DFT results

HfSiO4 [I4_1/amd, #141], Ni at the Hf position, 0 charge state, S = 1, near-C1 symmetry by HSE06 -> net spin on all the Hf atoms 0.00 electrons, net spin on all the Ni atoms 1.78 electrons, net spin on all the O atoms 0.20 electrons, net spin on all the Si atoms 0.01 electrons
rutile GeO2 [P42/mnm], As on Ge's site next to As on Ge's site, charge 0, atom: O with 2 As at 1.77 to 2.14 Å and 1 Ge at 1.89 Å, 1.8 Å from the defect by r2SCAN -> Bader charge of O (ground state) -1.21 e, change in the Bader charge of O (from the perfect crystal) 0.08 e
β-Si3N4 [P63/m], C on N's site next to a vacancy of N, on the N site with 3 Si neighbours at a mean 1.74 Å and the N site with 3 Si neighbours at a mean 1.74 Å, net spin 0 μB at charge -2 and 1 μB at charge -3 by DD-r2SCAN (remark: the pair isn't bound at some charges; such values missed their lab check) -> relaxation energy (charge -2, from the geometry of charge -3) 0.97 eV, Huang Rhys factor (charge -2, from the geometry of charge -3) 15, effective phonon energy (charge -2, along the -2/-3 configuration coordinate) 55 meV, relaxation energy (charge -3, from the geometry of charge -2) 0.87 eV, Huang Rhys factor (charge -3, from the geometry of charge -2) 15, effective phonon energy (charge -3, along the -2/-3 configuration coordinate) 51 meV
CdSe [P6_3mc, #186], substitutional Cl solute on the Se site at the (0001) deformation fault (I2), charge state +1, relative to its bulk site on the lower-energy side of the polar fault by HSE06 on r2SCAN geometries (VASP) (remark: not checked against measurements; uncertain by about 0.01 eV from the potential step across the fault) -> site energy (0.4 Å from the fault's middle towards the anion face, in cubic stacking) 0.027 eV, site energy (3.1 Å from the fault's middle towards the cation face, in cubic stacking) 0.054 eV, site energy (4.0 Å from the fault's middle towards the anion face, in hexagonal stacking) -0.003 eV
bilayer van der Waals heterostructure of MgCl2 on GaS with parallel AbbA CaB stacking, site order bottom to top, uppercase = anion, coherently strained layers by r2SCAN+rVV10 (remark: not checked against measurements) -> energy relative to AbbA BcA stacking 0.59 meV per unit cell, interlayer spacing between the facing atomic planes 3.177 Å, electrostatic potential step (vacuum above minus below) 90.8 mV, interlayer shear mode of rigid layers 18.0 cm-1, interlayer breathing mode of rigid layers 36.1 cm-1, electron transfer from the lower layer to the upper -2.40 ×10¹² cm⁻²
splitting of chemisorbed CHNH2 into adsorbed CNH2 and a hydrogen adatom on Si-terminated Mo5Si3(110) by rev-vdW-DF2 (remark: this method missed its lab check) -> activation barrier from the adsorbed reactant 0.61 eV
TaAs [I4_1md, #109], freestanding 4.1 nm (001) film, asymmetric slab of 28 atomic layers, Ta-terminated top surface, T = 300 K, transport along the higher-conductance in-plane <100> direction, projected onto atomic spheres by r2SCAN (remark: the relaxation wasn't fully converged; magnetic here, unlike the bulk, perhaps spuriously; its moments are unsure) -> share of the ballistic conductance (layer 13 from the top, Ta) 2.6 %, share of the ballistic conductance (layer 14 from the top, As) 0.5 %, share of the ballistic conductance (layer 15 from the top, Ta) 3.1 %, share of the ballistic conductance (layer 16 from the top, As) 0.5 %, share of the ballistic conductance (layer 17 from the top, Ta) 3.0 %, share of the ballistic conductance (layer 18 from the top, As) 0.6 %
wurtzite ZnO [P6_3mc, #186], complex formed by Ag at the Zn position and Na at the Zn position, charge -1, spin 1/2, about Cs symmetry, nucleus: Zn with 4 O at 1.92 to 1.98 Å, 3.11 Å from the atom with the most spin, mean of 2 alike by PBEsol on HSE06 geometries (remark: sensitive to the k-mesh) -> quadrupole coupling eQVzz/h of ⁶⁷Zn -10.9 MHz, net spin on the atom (in its Voronoi cell) 0.008 electrons